Formula & Space group & Theory & Free-carrier plasma frequency ω$_p$ [eV] \\
\hline
orthorhombic Ti$_3$CSe & Cmcm & r2SCAN, from the optical spectrum & 2.47 \\
orthorhombic Sc$_5$Pd$_4$Si$_6$ & Immm & r2SCAN+rVV10, from the optical spectrum & 2.25 \\
monoclinic Sc$_6$CN$_2$ & C2/m & r2SCAN, from the optical spectrum & 2.86 \\
MgIr2Sn2 & P-3m1 & r2SCAN, from the optical spectrum & 5.19 \\
LaMg4Zn2 & Pnnm & r2SCAN, from the optical spectrum & 3.39 \\
hexagonal Sc$_4$InN$_3$ & P6$_3$/mmc & r2SCAN, from the optical spectrum & 3.82 \\
La2RhAu & P21/m & r2SCAN, from the optical spectrum & 3.84 \\
cubic Y$_6$In$_2$O & Fm$\bar{3}$m & r2SCAN+rVV10, from the optical spectrum & 2.34 \\
orthorhombic Ag$_{13}$Cd$_3$ & Amm2 & r2SCAN+D4, from the optical spectrum & 8.35 \\
tetragonal La$_2$SbO & P4/nmm & r2SCAN, from the optical spectrum & 3.24 \\
orthorhombic TaTe$_5$ & Cmcm & r2SCAN, from the optical spectrum & 3.75 \\
Ti2Si & I4/mcm & r2SCAN, from the optical spectrum & 3.13 \\
orthorhombic MgIr$_6$Al$_5$ & Immm & r2SCAN, from the optical spectrum & 5.33 \\
orthorhombic CuCrVS$_4$ & Imma & r2SCAN, from the optical spectrum & 1.65 \\
Ho4Ir3 & R-3m & r2SCAN+D4, from the optical spectrum & 4.00 \\
Mo3S3Br & R-3 & r2SCAN, from the optical spectrum & 1.54 \\
orthorhombic Th$_2$GeSi & Pmc2$_1$ & r2SCAN, from the optical spectrum & 2.57 \\
orthorhombic NaTl & Cmcm & r2SCAN, from the optical spectrum & 5.21 \\
Heusler Rh$_2$MnGe & Fm$\bar{3}$m & r2SCAN, from the optical spectrum & 4.72 \\
orthorhombic LiSr$_3$Tl & Cmcm & r2SCAN, from the optical spectrum & 2.37 \\
μ-Nb$_6$Co$_7$ & - & r2SCAN+rVV10, from the optical spectrum & 2.12 \\
tetragonal Nb$_2$W$_3$ & I4/mmm & r2SCAN+rVV10, from the optical spectrum & 7.22 \\
hexagonal Ti$_2$Ge & P$\bar{6}$2m & r2SCAN+rVV10, from the optical spectrum & 2.67 \\
orthorhombic ScNiGa$_3$ & Pnma & r2SCAN, from the optical spectrum & 3.60 \\